crystal, symmetry, theory, remark, result
NiMnO2F2, Cmmm, rVV10, not the ground state, "speed of sound (longitudinal, polycrystalline) 6.461 km/s; polycrystalline transverse sound velocity 3.098 km/s; Debye characteristic temperature from elastic data 469.8 K"
CdAg4As2, R-3m, PET-OMat-S (machine-learned potential), without LO-TO splitting, highest optical phonon frequency at Γ 149 cm-1